Ca2PF [Pmmn] / DFT-LDA / calculated band gap: 0.87 eV
BaPbHfZrO$_6$ [Cm, No. 8] / HSE06 hybrid DFT / calculated band gap: 4.86 eV
CrB-type SrGe [Cmcm], (001) surface, 10.3 Å film / vdW-DF3-opt2 / calculated band gap: 0.00 eV
CoSnF$_6$(10$\bar{1}$0) [R$\bar{3}$, No. 148], slab thickness = 7.6 Å / HSE12 / calculated band gap: 3.04 eV
Sr2PbSnO6 [P21/c], (010) surface, 11.8 Å film / r2SCAN meta-GGA / calculated band gap: 1.15 eV
Pt$_4$NiAu(110) [P4/mmm, No. 123], slab thickness = 7.8 Å / GGA-PBEsol / calculated band gap: 0.00 eV
ZrTiB4 [P6/mmm] / HSE12s / calculated band gap: 0.00 eV
Ti$_2$Ag(100) [I4/mmm, No. 139], slab thickness = 5.8 Å / GGA-PBEsol / calculated band gap: 0.00 eV